Calculated properties

Task: estimate the rev-vdW-DF2 result for a sheet of Hf2ZrSe6 (C2/m) (2 layers).
Answer: ionisation energy 5.8 eV

Q: What does r²SCAN give for trigonal SSe3TaW (P3m1, trigonal) (remark: doubtful: the average over energy may be far from the value at the Fermi level itself, and can even change the other way)?
A: The density of electronic states g(E) within roughly 0.4 eV on either side of the Fermi level is 0.342 states/eV per atom.